| Compound | Space group | Case | Functional | Remark | Result |
|---|---|---|---|---|---|
| Ba$_{2}$La$_{2}$Cu$_{2}$Se$_{3}$S$_{3}$ | Pm, monoclinic | biaxially strained by +3% in the (001) plane | DFT-PBEsol | - | E$_{strained}$ − E$_{unstrained}$ 14.65 meV atom⁻¹; half-trace of the in-plane stress tensor (compression negative) 2.791 GPa |
| Ba$_{3}$Ag$_{3}$AuIn$_{2}$ | Cm, monoclinic | biaxially strained by +1% in the (100) plane | PET-OMat-S (machine-learned potential) | - | E$_{strained}$ − E$_{unstrained}$ 0.978 meV atom⁻¹; half-trace of the in-plane stress tensor (compression negative) 0.507 GPa |
| Rh | - | [110] axis strained uniaxially by +2% | CHGNet 0.3.0 (machine-learned potential) | - | E$_{strained}$ − E$_{unstrained}$ 2.582 meV atom⁻¹; stress along the uniaxial loading direction (positive for tension) 2.687 GPa |
| In$_{5}$GaAs$_{2}$Sb$_{4}$ | Cm, monoclinic | biaxially strained by +1% in the (010) plane | optPBE-vdW | - | E$_{strained}$ − E$_{unstrained}$ 1.606 meV atom⁻¹; half-trace of the in-plane stress tensor (compression negative) 0.782 GPa |
| MnCo$_{2}$Ge | Fm-3m, cubic | biaxially strained by +1.6% in the (001) plane | PET-OMat-S (machine-learned potential) | - | E$_{strained}$ − E$_{unstrained}$ 4.408 meV atom⁻¹; half-trace of the in-plane stress tensor (compression negative) 3.806 GPa |
| Nb3MoRu2 | P4/mmm | +1.5% uniaxial strain along [001], other dimensions held | MS0 | - | E$_{strained}$ − E$_{unstrained}$ 3.827 meV atom⁻¹; stress along the uniaxial loading direction (positive for tension) 5.717 GPa |
| BaMgCu | P4/nmm, tetragonal | biaxially strained by -1% in the (001) plane | DFT-PBEsol | doubtful | E$_{strained}$ − E$_{unstrained}$ -0.026 meV atom⁻¹ |
| In$_{3}$Ga$_{4}$Sb$_{4}$As$_{3}$ | R3m, rhombohedral | biaxially strained by +3.6% in the (0001) plane, cell otherwise fixed | MACE-MPA-0 (machine-learned potential) | - | E$_{strained}$ − E$_{unstrained}$ 25.05 meV atom⁻¹; half-trace of the in-plane stress tensor (compression negative) 3.514 GPa |
| MoGe$_{2}$ | P6$_{2}$22, hexagonal | biaxially strained by +0.75% in the (0001) plane | PET-OMAD-S (machine-learned potential) | - | E$_{strained}$ − E$_{unstrained}$ 1.522 meV atom⁻¹; half-trace of the in-plane stress tensor (compression negative) 2.165 GPa |
| In8AlGaAs10 | Cm | -1% uniaxial strain along [010] | PET-OMAD-S (machine-learned potential) | - | E$_{strained}$ − E$_{unstrained}$ 0.577 meV atom⁻¹; stress along the uniaxial loading direction (positive for tension) -0.713 GPa |
| antiperovskite Ca$_{3}$SnO | Pm-3m, cubic | [111] axis strained uniaxially by +0.75% | MACE-MPA-0 (machine-learned potential) | - | E$_{strained}$ − E$_{unstrained}$ 0.498 meV atom⁻¹; stress along the uniaxial loading direction (positive for tension) 0.915 GPa |
| Zn$_{5}$SeTe$_{4}$ | Cm, monoclinic | [001] axis strained uniaxially by +3% | CHGNet 0.3.0 (machine-learned potential) | - | E$_{strained}$ − E$_{unstrained}$ 2.494 meV atom⁻¹; stress along the uniaxial loading direction (positive for tension) 0.968 GPa |
| SnSb$_{2}$O$_{6}$ | C2/c, monoclinic | biaxially strained by -2.4% in the (001) plane | MACE-MPA-0 (machine-learned potential) | - | E$_{strained}$ − E$_{unstrained}$ 8.756 meV atom⁻¹; half-trace of the in-plane stress tensor (compression negative) -4.445 GPa |
| C4F6 | R-3m | +1% biaxial strain in the (0001) plane | rVV10 | - | E$_{strained}$ − E$_{unstrained}$ 0.180 meV atom⁻¹; half-trace of the in-plane stress tensor (compression negative) 0.208 GPa |
| Zn$_{3}$Ga$_{2}$Se$_{6}$ | R3, rhombohedral | biaxially strained by -2% in the (10-10) plane | PET-MAD-S 1.6 (machine-learned potential) | - | E$_{strained}$ − E$_{unstrained}$ 5.784 meV atom⁻¹; half-trace of the in-plane stress tensor (compression negative) -1.937 GPa |
| C$_{6}$HF$_{5}$O | Cc, monoclinic | ε = -3% along [100], all other strain components zero | r2SCAN+D3(BJ) | - | E$_{strained}$ − E$_{unstrained}$ 1.026 meV atom⁻¹; stress along the uniaxial loading direction (positive for tension) -1.035 GPa |
| Cu2HgGeSe3Te | Cm | +2.4% uniaxial strain along [010] | PET-MAD-S 1.6 (machine-learned potential) | - | E$_{strained}$ − E$_{unstrained}$ 2.446 meV atom⁻¹; stress along the uniaxial loading direction (positive for tension) 1.325 GPa |
| Mg$_{6}$GeO$_{8}$ | Fm-3m, cubic | biaxially strained by -1.6% in the (001) plane | rigid-ion Morse (force field) | - | E$_{strained}$ − E$_{unstrained}$ 4.520 meV atom⁻¹; half-trace of the in-plane stress tensor (compression negative) -4.625 GPa |
| In$_{3}$PAsSb | Pm, monoclinic | biaxially strained by +2% in the (001) plane | DFT-PBEsol | - | E$_{strained}$ − E$_{unstrained}$ 7.637 meV atom⁻¹; half-trace of the in-plane stress tensor (compression negative) 2.046 GPa |
| USn | R-3m, rhombohedral | [0001] axis strained uniaxially by +2.4% | SOGGA | doubtful | E$_{strained}$ − E$_{unstrained}$ 7.737 meV atom⁻¹ |
| ZrPt$_{2}$Se$_{6}$ | C2/m, monoclinic | biaxially strained by -1.2% in the (001) plane | PET-MAD-S 1.6+D3(BJ) (machine-learned potential) | - | E$_{strained}$ − E$_{unstrained}$ 1.635 meV atom⁻¹; half-trace of the in-plane stress tensor (compression negative) -0.983 GPa |
| Cs$_{2}$HfBr$_{5}$I | I4mm, tetragonal | biaxially strained by +2% in the (110) plane, cell otherwise fixed | MACE-MPA-0+D3(BJ) (machine-learned potential) | - | E$_{strained}$ − E$_{unstrained}$ 2.594 meV atom⁻¹; half-trace of the in-plane stress tensor (compression negative) 0.502 GPa |
| phi-AgIn$_{2}$ | I4/mcm, tetragonal | [001] axis strained uniaxially by +1.5% | HISS | doubtful: the k-mesh, or the interpolation on it, may be too coarse | E$_{strained}$ − E$_{unstrained}$ 0.758 meV atom⁻¹; stress along the uniaxial loading direction (positive for tension) 0.432 GPa |
| HfSnO4 | Pmn21 | +3% uniaxial strain along [001], other dimensions held | DFT-PBEsol | - | E$_{strained}$ − E$_{unstrained}$ 8.250 meV atom⁻¹; stress along the uniaxial loading direction (positive for tension) 7.214 GPa |
| LiCa$_{2}$AgCl$_{6}$ | R3, rhombohedral | biaxially strained by -1% in the (0001) plane | DFT (r2SCAN) | - | E$_{strained}$ − E$_{unstrained}$ 0.783 meV atom⁻¹; half-trace of the in-plane stress tensor (compression negative) -0.458 GPa |
| Na3GaI4 | I4/mmm | +3% uniaxial strain along [110] | AM05 | - | E$_{strained}$ − E$_{unstrained}$ 1.704 meV atom⁻¹; stress along the uniaxial loading direction (positive for tension) 0.522 GPa |
| Ca$_{2}$PbCl$_{6}$ | P-31m, trigonal | biaxially strained by +1.5% in the (0001) plane | r2SCAN+D3(BJ) | - | E$_{strained}$ − E$_{unstrained}$ 1.781 meV atom⁻¹; half-trace of the in-plane stress tensor (compression negative) 0.755 GPa |
| BaCaRh$_{4}$In$_{2}$ | P2/m, monoclinic | biaxially strained by +2.4% in the (001) plane | PET-OMat-S (machine-learned potential) | - | E$_{strained}$ − E$_{unstrained}$ 7.992 meV atom⁻¹; half-trace of the in-plane stress tensor (compression negative) 2.152 GPa |
| RhPt$_{8}$ | I4/mmm, tetragonal | [001] axis strained uniaxially by +0.75% | MACE-MPA-0 (machine-learned potential) | - | E$_{strained}$ − E$_{unstrained}$ 0.309 meV atom⁻¹; stress along the uniaxial loading direction (positive for tension) 0.855 GPa |
| Sn$_{5}$S$_{2}$Se$_{2}$Te | R3m, rhombohedral | biaxially strained by -0.8% in the (10-10) plane | DFT (r2SCAN) | doubtful: the cells may differ in a second way, such as a distortion that only some of them made, so their differences needn't come from the stated change | E$_{strained}$ − E$_{unstrained}$ -1.298 meV atom⁻¹; half-trace of the in-plane stress tensor (compression negative) 0.497 GPa |
| Mg$_{2}$ZrTiO$_{6}$ | R3, rhombohedral | biaxially strained by +2.4% in the (11-20) plane, cell otherwise fixed | CHGNet 0.3.0 (machine-learned potential) | - | E$_{strained}$ − E$_{unstrained}$ 11.54 meV atom⁻¹; half-trace of the in-plane stress tensor (compression negative) 6.490 GPa |
| anticotunnite Mg$_{2}$Si | - | [001] axis strained uniaxially by +0.8% | PET-OMat-S (machine-learned potential) | - | E$_{strained}$ − E$_{unstrained}$ 0.412 meV atom⁻¹; stress along the uniaxial loading direction (positive for tension) 0.814 GPa |